| formula | system | theory | remark | result |
|---|---|---|---|---|
| near-interfacial O_i defect in an a-HfO2/a-InGaZn4O7 stack | 0.5 Å inside a-InGaZn4O7 from interface 1, coordinated by 2 O (q = +2) or by 2 Hf and 1 Zn (q = -2) | r2SCAN meta-GGA | one site in one model; one charge is only metastable; the glass itself may hold the carrier; the defect moves or rebonds away from this site; its depth differs with its charge; the same calculation in HSE06 missed its lab check | (+1/0) charge transition level above the VBM of amorphous InGaZn4O7 -0.31 eV |
| near-interface Zn_Al in an a-Al2O3/a-InGaZn4O7 stack | layer: amorphous Al2O3, distance from interface 2: 5.1 Å, bonded atoms: 5 O | TASK | one site in one model; a metastable level in HSE06; the same calculation in HSE06 missed its lab check | (0/-1) charge transition level above the VBM of amorphous InGaZn4O7 0.08 eV |